Simulation summary

Crystal & Space group & Theory & Formation energy per atom [eV per atom] \\
\hline
MgAgCuIn & F-43m & PBEsol & -0.11 \\